| formula | system | functional | remark | thermochemical threshold at 0 K [eV] |
|---|---|---|---|---|
| the gas-phase dissociative electron attachment e⁻ + SiCl3(SH) → SiCl2(SH)⁻ + Cl | - | CCSD(T)//ωB97X-D3(BJ) | not checked against measurements | 1.94 |
| gas-phase dissociative electron attachment e⁻ + GaH(NMe2) → Ga(NMe2) + H⁻ | - | ωB97M-V//ωB97X-D3(BJ) | not checked against measurements | 0.51 |
| gas-phase dissociative ionization e⁻ + GeMeBr3 → GeMeBr2 + Br⁺ + 2 e⁻ | - | PBE0-D3(BJ)//ωB97X-D3(BJ) | not checked against measurements | 15.07 |
| fragmentation of a free Ru(N₂) molecule into N₂⁺ + Ru⁻ by inelastic electron scattering | - | ωB97M-V//ωB97X-D3(BJ) | not checked against measurements; unsure, as CCSD(T) disagrees; an atom's spin-orbit lowering may be too small | 15.59 |
| gas-phase dissociative ionization e⁻ + Mo(O)EtCl → MoOCl + C2H5⁺ + 2 e⁻ | - | CCSD(T)//ωB97X-D3(BJ) | not checked against measurements; some of this molecule's thresholds have a large triples correction; a ground state's spin is unsure | 10.79 |
| the gas-phase dissociative electron attachment e⁻ + W(CO)3(N2) → W(CO)2(N2)⁻ + CO | - | B2GP-PLYP-D3(BJ)//ωB97X-D3(BJ) | not checked against measurements | 0.75 |
| electron-impact cracking of C₂F₅ gas to CF₃⁺ + CF₂ + 2e⁻ | parent molecule: pentafluoroethyl radical | ωB97M-V//ωB97X-D3(BJ) | not checked against measurements | 11.29 |
| gas-phase ion-pair formation e⁻ + Fe(CO)3(NMe3) → Fe(CO)3⁻ + NMe3⁺ + e⁻ | - | ωB97M-V//ωB97X-D3(BJ) | not checked against measurements; far from the other functionals; a ground state's spin is unsure | 7.71 |
| the gas-phase dissociative ionization e⁻ + InCl2(NH3) → InCl(NH3)⁺ + Cl + 2 e⁻ | - | CCSD(T)//ωB97X-D3(BJ) | not checked against measurements | 10.45 |
| gas-phase dissociative electron attachment e⁻ + Ru(CO)3(NCMe) → Ru(CO)2(NCMe)⁻ + CO | NCMe: acetonitrile | ωB97M-V//ωB97X-D3(BJ) | not checked against measurements | 0.83 |
| gas-phase dissociative ionization e⁻ + Hf(NMe2)(OMe) → Hf(NMe2) + OCH3⁺ (rearranged) + 2 e⁻ | - | CCSD(T)//ωB97X-D3(BJ) | not checked against measurements | 12.42 |
| electron-impact ion-pair formation from gas-phase TaFCl₂ giving TaFCl⁺ and Cl⁻ | - | CCSD(T)//ωB97X-D3(BJ) | not checked against measurements; a ground state's spin is unsure | 9.29 |
| the gas-phase dissociative ionization e⁻ + MoF5(OH) → MoF4(OH)⁺ + F + 2 e⁻ | - | B2GP-PLYP-D3(BJ)//ωB97X-D3(BJ) | not checked against measurements; a structure keeps a stray imaginary mode | 12.98 |
| gas-phase ion-pair formation e⁻ + SiF3(dmae) → SiF2(dmae)⁺ + F⁻ + e⁻ | dmae: 2-dimethylaminoethoxo | ωB97M-V//ωB97X-D3(BJ) | not checked against measurements | 8.25 |
| reaction Rh(O)H(g) + e⁻ → RhH⁺(g) + O(g) + 2e⁻ | - | ωB97M-V//ωB97X-D3(BJ) | not checked against measurements; unsure, as CCSD(T) disagrees | 11.77 |
| gas-phase DEA reaction AsFBr + e⁻ → AsBr⁻ + F | - | B2GP-PLYP-D3(BJ)//ωB97X-D3(BJ) | not checked against measurements | 2.96 |
| gas-phase reaction e + Ir(O₂CH) → Ir⁺ + O₂CH + 2e | - | PBE0-D3(BJ)//ωB97X-D3(BJ) | not checked against measurements; a ground state's spin is unsure | 11.85 |
| gas-phase DEA reaction WF(OH) + e⁻ → W(OH)⁻ + F | - | r²SCAN-D4//ωB97X-D3(BJ) | not checked against measurements; a ground state's spin is unsure | 5.34 |
| gas-phase dissociative ionization e⁻ + SnF4(NHMe2) → SnF4 + HNMe2⁺ + 2 e⁻ | - | ωB97M-V//ωB97X-D3(BJ) | not checked against measurements | 9.64 |
| the gas-phase dissociative ionization e⁻ + TaF5(NH3) → TaF5 + NH3⁺ + 2 e⁻ | - | ωB97M-V//ωB97X-D3(BJ) | not checked against measurements | 11.45 |
| gas-phase dissociative ionization e⁻ + SiH3(iPr-amd) → SiH3 + iPr-amd⁺ (rearranged) + 2 e⁻ | iPr-amd: N,N'-diisopropylacetamidinato | r²SCAN-D4//ωB97X-D3(BJ) | not checked against measurements | 9.22 |
| the gas-phase ion-pair formation e⁻ + AsI2 → AsI⁺ + I⁻ + e⁻ | - | CCSD(T)//ωB97X-D3(BJ) | not checked against measurements | 7.30 |
| gas-phase dissociative ionization e⁻ + RhCp(C2Me2) → RhCp⁺ + MeC≡CMe + 2 e⁻ | C2Me2: 2-butyne | r²SCAN-D4//ωB97X-D3(BJ) | not checked against measurements | 9.37 |
| the gas-phase ion-pair formation e⁻ + Pd(allyl)2 → Pd(allyl)⁺ + allyl⁻ + e⁻ | - | ωB97M-V//ωB97X-D3(BJ) | not checked against measurements | 8.71 |